DFT results

At the HSEsol level, an ultrathin sheet of monoclinic Tl₂ReBr₆ (space group C2/m) (2L) (remark: not the ground state) shows a CBM effective mass of 0.77 m_0. According to r2SCAN+rVV10, monoclinic Ge₂SnF₈ (space group C2/m) has a CBM effective mass of 1.24 m_0. At the optB88-vdW level, rhombohedral Ba₃Ca₃AsP₅ (space group R3) (remark: doubtful: the gap is so narrow that the bands may be inverted) shows a CBM effective mass of 0.27 m_0. At the r2SCAN+D3(BJ) level, GeS2 (space group P42/nmc) shows a CBM effective mass of 0.24 m_0.